Calculated properties

Within DFT (PBEsol), Pb3 Se4 Sn2 Te1 (R3m) is found to have a minimum optical phonon frequency ω$_{min}$ at the Γ point (imaginary modes negative) of 28.92 1/cm.

Within DFT (PBEsol), C1 Co3 Pd1 (Pm$\bar{3}$m) is found to have a minimum optical phonon frequency ω$_{min}$ at the Γ point (imaginary modes negative) of -49.51 1/cm.

ordered Ba$_{0.5}$Ca$_{0.5}$F$_{2}$ (I4$_{1}$/amd) was studied in DFT (PBEsol), where its minimum optical phonon frequency ω$_{min}$ at the Γ point (imaginary modes negative) equals 50.72 1/cm, its orientationally averaged electronic relative permittivity ε$_{r}$,∞ equals 2.400, its directionally averaged long-wavelength refractive index equals 1.549 and its birefringence n$_{∥}$ − n$_{⊥}$ relative to the optic axis equals -0.008.

Within DFT (r2SCAN), ordered In$_{0.2}$Ga$_{0.8}$As (R3m) is found to have a minimum optical phonon frequency ω$_{min}$ at the Γ point (imaginary modes negative) of 39.39 1/cm.

Within DFT (r2SCAN), ordered Ga$_{0.25}$Al$_{0.75}$N (P$\bar{4}$m2) (-1% isotropic strain within the (100) plane) (remark: doubtful: the pseudopotential, basis or grid may have caused an error) is found to have a minimum optical phonon frequency ω$_{min}$ at the Γ point (imaginary modes negative) of 185.2 1/cm.

cubic SnO$_{2}$ (Pa$\bar{3}$) ([110]–[001] shear strain: +0.75%) was studied in rigid-ion Morse (force field), where its minimum optical phonon frequency ω$_{min}$ at the Γ point (imaginary modes negative) equals 127.6 1/cm.

Within PET-OMat-S (machine-learned potential), Ag1 C2 Sb1 Ti4 (P$\bar{6}$m2) is found to have a minimum optical phonon frequency ω$_{min}$ at the Γ point (imaginary modes negative) of 67.16 1/cm.

Within PET-OMat-S (machine-learned potential), Ag1 Pd2 Sn2 (P$\bar{3}$m1) is found to have a minimum optical phonon frequency ω$_{min}$ at the Γ point (imaginary modes negative) of 67.97 1/cm.

Within r2SCAN+D3(BJ), skippenite (Bi2Se2Te) (R-3m) is found to have a minimum optical phonon frequency ω$_{min}$ at the Γ point (imaginary modes negative) of 41.97 1/cm.

Al2 Ca1 O6 Ti1 (R$\bar{3}$) was studied in PET-OMat-S (machine-learned potential), where its minimum optical phonon frequency ω$_{min}$ at the Γ point (imaginary modes negative) equals 125.3 1/cm, its directionally averaged lattice thermal conductivity κ$_{L}$ at 300 K equals 5.573 W/m-K, its lattice thermal conductivity perpendicular to the c axis at 300 K equals 6.708 W/m-K, its c-axis lattice thermal conductivity at 300 K equals 3.303 W/m-K and its κ$_{l}$,avg (300 K, no isotope scattering) equals 5.603 W/m-K.

Within hybrid DFT (HSE06), Ba1 La1 Te2 (R$\bar{3}$m) (+2% isotropic strain within the (0001) plane) is found to have a minimum optical phonon frequency ω$_{min}$ at the Γ point (imaginary modes negative) of 82.01 1/cm.

ZrGeO4 (Cmmm) was studied in SevenNet-l3i5 (machine-learned potential), where its minimum optical phonon frequency ω$_{min}$ at the Γ point (imaginary modes negative) equals 139.5 1/cm.

Co2 Sc1 Sn1 (Fm$\bar{3}$m) was studied in MACE-MPA-0 (machine-learned potential), where its minimum optical phonon frequency ω$_{min}$ at the Γ point (imaginary modes negative) equals 182.0 1/cm.

Within DFT (LDA), As1 Ga1 (P4$_{2}$/mnm) (+3.6% isotropic strain within the (001) plane) is found to have a minimum optical phonon frequency ω$_{min}$ at the Γ point (imaginary modes negative) of 34.01 1/cm.

Li1 Na1 Te1 (P4/nmm) was studied in DFT (PBEsol), where its minimum optical phonon frequency ω$_{min}$ at the Γ point (imaginary modes negative) equals 69.44 1/cm, its orientationally averaged electronic relative permittivity ε$_{r}$,∞ equals 5.308, its directionally averaged long-wavelength refractive index equals 2.304 and its birefringence n$_{∥}$ − n$_{⊥}$ relative to the optic axis equals -0.055.

Within PET-OMAD-S (machine-learned potential), 211 MAX phase Ta$_{2}$AlC (-2.4% isotropic strain within the (10$\bar{1}$0) plane) is found to have a minimum optical phonon frequency ω$_{min}$ at the Γ point (imaginary modes negative) of 65.34 1/cm.